Simulation summary

[r²SCAN ΔSCF on r²SCAN+rVV10 geometries] a-Si₃N₄ surface at coverages of 4.3 nm⁻² for NH₂ and 4.3 nm⁻² for NH, surface N atom (bonded to 2 H and Si; accepting an H bond from N, donating an H bond to N; 1.0 Å below the surface's top heavy atom; one of 5 alike) (remark: its lab check passed, but had no case like this; one small patch, and a learned potential made the glass; the surface is metastable, as it has a lower form): core-level N 1s binding energy (from the vacuum level, calibrated to one measured line) = 402.50 eV, core-level N 1s binding-energy shift (relative to the substrate's own line) = 1.48 eV, initial-state part of the N 1s shift (relative to the substrate's own line) = 0.61 eV, final-state (screening) part of the N 1s shift (relative to the substrate's own line) = 0.87 eV